DFT results

| Compound | System | Theory | Remark | ¹⁷O QCC (C_Q) [MHz] |
|---|---|---|---|---|
| amorphous form of InGaZnO₄ | O atom (bonded to 1 In, 1 Ga and 1 Zn; 3.41 Å from the defect) at interstitial H (charge -1; as H on metal; nearest metals In at 1.9 Å, Ga at 2.0 Å, Zn at 2.6 Å, Ga at 3.1 Å and Zn at 3.4 Å) | LAK on r2SCAN geometries | such values missed their lab check; a learned potential made the glass; usually not the lowest form at this charge; the sign means little, as η is near 1 | 3.19 |